Computed values

optB88-vdW predicts that Ca₃RhCu (#59) (remark: doubtful) has a density of states within about 0.2 eV of the Fermi level of 0.543 states/eV per atom.